monoclinic HfO₂ (P2₁/c), Mg–Si complex (Mg_Hf–Si_Hf), charge -1, spin 1/2, about C1 symmetry, nucleus: Hf with 7 O at 2.06 to 2.24 Å, 3.06 Å from the atom with the most spin; PBEsol on HSE06 geometries (remark: this charge is never the stable one; the isotropic part lacks core polarization); isotropic hyperfine coupling constant of ¹⁷⁷Hf -8.15 MHz; ¹⁷⁷Hf anisotropic hyperfine parameter b (A∥ = a + 2b) -0.36 MHz
A-La₂O₃, La-site Zn (Zn_La), charge -2, spin 1/2, about Cs symmetry, nucleus: La with 7 O at 2.38 to 2.74 Å, 5.51 Å from the atom with the most spin, mean of 2 alike; r2SCAN on HSE06 geometries (remark: this charge is never the stable one); ∫(ρ↑ − ρ↓) dV over the atom's Voronoi cell 0.004 electrons
180° domain wall on the (010) plane of Pca2_1 Hf₀.₂₅₀Zr₀.₇₅₀O₂, inverted tetragonal order, polar layers lined up across the wall, wall region of Pbca type, single disorder realization, 168 sites; HSE06 on r2SCAN+rVV10 geometries (remark: not checked against measurements); domain wall formation energy per unit area -7 mJ/m²; mean barrier for the wall to move one step, held flat, with oxygen staying in its cation tetrahedron 497 mJ/m²
(110)-oriented Si slab with each top Si atom singly terminated by H, one impact of a neutral 25 eV Ar atom, incident along the surface normal, aim point 0.1 Å from the topmost Si, trajectory 0.91 Å from H (1.2 Å above the top) and 0.10 Å from a top Si, T = 0 K; PBEsol on r2SCAN geometries (remark: not checked against measurements; one trajectory, not a mean); permanent energy change of the relaxed substrate and any sputtered or scattered species at rest, referenced to the unbombarded substrate and free projectile 3.88 eV
Ru(acac)3 adsorbed on Ru(0001) precovered with 5.7 NH per nm², 1.59 nm² cell, acac: acetylacetonate; RPBE//rev-vdW-DF2 (remark: the same calculation in rev-vdW-DF2 missed its lab check on clean surfaces); adsorbate binding energy (negative = attractive) 2.50 eV; coverage-induced change in adsorption energy from the clean surface (positive if weaker) 1.45 eV
the reaction CHC(O)CO* → CHCO* + CO* on Ir(100); harmonic transition-state theory on RPBE//rev-vdW-DF2; lg(k_fwd/s⁻¹) at 200 °C 12.6; lg(k_fwd/s⁻¹) at 300 °C 12.7; lg(k_fwd/s⁻¹) at 400 °C 12.8; log10 of the reverse rate constant in s⁻¹ at 300 °C, per site at unit coverages -3.2
m-ZrO₂, Cl–vacancy complex (Cl_O–Vac_O), charge +2, spin 1/2, on the O site with 3 Zr at a mean 2.09 Å and the O site with 3 Zr at a mean 2.09 Å, about C1 symmetry, nucleus: O with 4 Zr at 2.09 to 2.27 Å, 2.09 Å from the atom with the most spin; HSE06; p-projected spin magnetization within the atom's PAW sphere 0.006 electrons
diamond(111), with one H on each top C atom, after adsorbing 1.1 HF per nm², 0.88 nm² cell; rev-vdW-DF2//r2SCAN+rVV10 (remark: a rebuilt layer, which a real surface needn't reach; r2SCAN+rVV10 missed its lab check on level shifts; this coverage is unstable against its neighbours, or a lower structure was missed); ΔE_vac vs. the unmodified surface (referenced to the potential deep in the slab) 0.39 eV
Ga vacancy (V_Ga) near the heterojunction of pseudomorphic Al₀.₅Ga₀.₅N with GaN(0001), 1.6 Å into Al₀.₅Ga₀.₅N from interface 1, Ga-face (0001) GaN against Al₀.₅Ga₀.₅N, site bonded to 4 N; HSE06 (remark: one site in one model; this method missed its lab check); vertical CTL from q = -2 to q = -3 with respect to the GaN VBM 2.91 eV; E_relax after vertical transition (-2 → -3) 0.75 eV; vertical CTL from q = -3 to q = -2 with respect to the GaN VBM 1.58 eV; E_relax after vertical transition (-3 → -2) 0.58 eV; mass-weighted displacement ΔQ between charge states -2 and -3 1.8 amu^½ Å
extra O atom at an interstitial site near the amorphous HfO₂/amorphous In₃GaZn₂O₈ interface, a-HfO₂, 1.0 Å from interface 1, neighbours 2 Hf + 1 O + 1 Zn at q = +2, 1 Hf + 1 In + 1 Zn at q = -2; HSE06 (remark: one site in one model); net spin magnetic moment in charge state 0 0.00 μ_B; length of the shortest bond formed by the O atom, with O, in the 0 charge state 1.448 Å; intrinsic atomic orbital (IAO) partial charge of O in charge state 0 -0.55 e
a free-standing (010) film of 6 cation layers cut from polar orthorhombic (Pca21) ZrO2, polar axis c, 2×1 cell, bare, doped with 1 Al for Zr and 1 interstitial H per 54 Å² cell, dopants in the outermost cation layer; r2SCAN on r2SCAN+rVV10 geometries (remark: not checked against measurements); dopant solution energy (sources: corundum and H₂O, sink: monoclinic ZrO₂) -0.902 eV per Al; dopant-induced shift in the vacuum-level step ΔE_vac (dopant side minus far side) -0.90 eV
low-density a-InGaZnO₄ (ρ = 4.75 g/cm³), O atom (bonded to 2 In, 1 Ga and 1 Zn; 2.67 Å from the defect) at an O vacancy with one H 4.1 Å away (charge +1; as H on metal; the missing O was bonded to 2 Ga and 1 Zn; the metals nearest to the vacant site are Zn at 2.0 Å, Ga at 2.5 Å, Ga at 3.3 Å, In at 3.6 Å and In at 3.7 Å); r2SCAN (remark: not checked against measurements; a learned potential made the glass; includes a lasting rearrangement of the glass; without the cell's charged background, about 0.2 eV higher per unit of positive charge; with the core hole its sign may differ); initial-state chemical shift of the O 1s binding energy from its mean in the defect-free film 0.79 eV; change in the atom's initial-state O 1s binding energy on introducing the defect -0.15 eV
Hf₀.₅Zr₀.₅O₂ (polar orthorhombic, No. 29) doped with Sr and Nb on 6.25% and 12.5% of the cation sites respectively, cell and ions relaxed to zero stress, single Hf₁₃Zr₁₃Nb₄Sr₂O₆₄ SQS cell; HSE06 (remark: not checked against measurements); calculated E_gap (counting any defect levels) 4.7 eV
MnCl₂(101̄4) facet, reaction Mn* + 2 Cl* + CH3OH(g) → Mn vacancy + MnCl(OCH3)(g) + HCl(g) at a top Mn atom (originally bonded to 5 Cl), periodic surface cell, 1.58 nm² in area; RPBE//r2SCAN+rVV10 (remark: r2SCAN+rVV10 missed its lab check on which materials etch); ΔE_overall per atom removed 1.86 eV
alpha-Al2O3 (R-3c), C on O's site next to interstitial H, net spin 0 μB at charge +1 and 1 μB at charge 0; r2SCAN (remark: this method missed its lab check); donor level (+1/0) above Ev 1.57 eV; donor ionization energy (+1/0) 5.58 eV
amorphous oxide of Ga and Zn in the atomic ratio 1:2, Zn atom (bonded to 4 O; to 5 O without the defect; 2.31 Å from the defect) at an O vacancy holding one H (charge -1; as H on metal; the missing O was bonded to 1 Ga and 3 Zn; nearest metals Zn at 1.8 Å, Zn at 1.9 Å, Ga at 2.3 Å, Zn at 2.4 Å and Zn at 3.3 Å); r2SCAN (remark: such values missed their lab check; a learned potential made the glass; metals trap two of the electrons, and in HSE06 such forms are almost never as stable as charge +1; includes a lasting rearrangement of the glass); electric quadrupole interaction constant C_Q(⁶⁷Zn) -24.6 MHz; quadrupole asymmetry parameter η 0.78
gaseous TiCl3(dmp)⁺, doublet, cation of: trichloro(3-dimethylaminopropyl)titanium; ωB97X-D3(BJ) (remark: the ion is at best metastable); Hirshfeld charge on Ti 0.46 e; partial charge per Cl atom (Hirshfeld) -0.05 e; Hirshfeld charge on the 3-dimethylaminopropyl ligand 0.69 e; Hirshfeld spin population ρ_spin(Ti) 0.11; Hirshfeld atomic spin population of each Cl 0.04; Hirshfeld spin population on the 3-dimethylaminopropyl ligand 0.80
aqueous [Ti(C₂H₄NO₂)(OH)(H₂O)₃]²⁺ ion, octahedral, singlet, ligand bound by 1 O on N and 1 carbonyl O, protonated at amide N; ligand, in any protonation state: acetohydroxamate; B3LYP-D4/C-PCM with 12 explicit outer waters; mean bond length from Ti to the ligand's O on N 1.912 Å; average of the Ti–O(C=O) bond lengths 2.111 Å; average Ti–OH bond length 1.740 Å; average Ti–OH₂ bond length 2.054 Å; number of H-bonds donated by the solute to the outer waters 8; count of accepted hydrogen bonds from outer-sphere water 1
amorphous In-Ga-Zn-O (In:Ga:Zn = 3:1:1), O atom (neighbours In at 2.13 Å (which has 5 O), In at 2.13 Å (6 O), In at 2.14 Å (6 O), In at 2.35 Å (5 O)), pristine, quenched model 8, 1 eV broadening, energies calibrated against the measured ZnO peak; r2SCAN with half a core hole (remark: such values missed their lab check; a learned potential made the glass); O K-edge absorption onset at a cross section of 0.25 Mb 531.64 eV; centroid energy of the O K-edge absorption spectrum between 528 and 548 eV 538.38 eV; location of the 1st of 3 maxima in the O K-edge absorption cross-section 533.3 eV; O K-edge photoabsorption peak location (no. 2 of 3) 538.4 eV; E_peak (O K-edge absorption, peak 3 of 3) 539.8 eV
amorphous oxide of In and Ga in the atomic ratio 2:1, Ga atom (bonded to 4 O at 1.81 to 1.85 Å), defect-free quenched configuration #6; HSE06 on r2SCAN geometries (remark: such values missed their lab check; a learned potential made the glass; the sign means little, as η is near 1); nuclear quadrupole coupling constant C_Q of ⁷¹Ga 12.6 MHz
layered hexagonal AlN co-doped with 8.33 cat% Ca and 8.33 cat% Hf, held flat, 0% biaxial strain relative to the wurtzite phase's (0001) plane, one Al₄₀Ca₄Hf₄N₄₈ SQS cell; PBEsol (remark: not checked against measurements); a lattice parameter 3.210 Å; lattice constant c 4.525 Å
Zn_1 on Al(111); RPBE (remark: the same calculation in r2SCAN+rVV10 missed its lab check on barriers); hopping barrier along the easiest diffusion direction 0.049 eV
precursor complex for gas-phase oxidative addition, Ir(Me-amd)(CO) + SiH₂Cl₂ → IrH(Me-amd)(SiHCl₂)(CO), singlet; Me-amd: N,N'-dimethylacetamidinate; r2SCAN-D4//ωB97X-D3(BJ) (remark: not checked against measurements); enthalpy minus the summed enthalpies of the isolated reactants, all at 298 K -25.2 kJ mol⁻¹
ZnTe (F-43m), Cu on Zn's site, net spin 1 μB at charge 0 and 0 μB at charge -1; HISS (remark: from an extrapolated curve; such barriers missed their lab check, and real ones can be far lower); classical hole capture barrier at charge -1 from the configuration coordinate diagram 0.04 eV; Marcus barrier for hole capture in charge state -1 0.03 eV